Simulation summary

We ran r2SCAN+rVV10 on a Cl atom (bonded to 3 Co of the surface; one of 2 alike) of reacted WCl6 (split into Cl4W (on Co) and 2 × Cl (on Co)) on clean Co(0001) (surface coverage 1.19 nm⁻²) (remark: other products may be lower) and found that its minimum adsorbate–substrate bond length d(Cl–Co) is 2.30 Å, its largest Cl(adsorbate)–Co(surface) bond distance is 2.39 Å and its height h above the top non-H atom of the adsorbate-free slab is 1.9 Å.